1. Rb2TiBr4I2 [C2/m, #12]: MS0 (remark: doubtful) directional harmonic mean hole mass ⟨1/m_h*⟩⁻¹ 1.585 m₀
2. aluminum orthovanadate [Cmcm, #63]: r2SCAN directional harmonic mean hole mass ⟨1/m_h*⟩⁻¹ 1.935 m₀, Hill shear modulus 75.23 GPa, polycrystalline Young's modulus (Hill) 186.9 GPa, Poisson's ratio ν_H in the Hill approximation 0.242, v_L (polycrystal) 7.790 km/s, transverse elastic wave velocity in the polycrystal 4.541 km/s
3. SrLiBiTe3 [P21/m]: WC directional harmonic mean hole mass ⟨1/m_h*⟩⁻¹ 0.647 m₀
4. RbSbTe2 [R3m, #160]: TASK directional harmonic mean hole mass ⟨1/m_h*⟩⁻¹ 0.987 m₀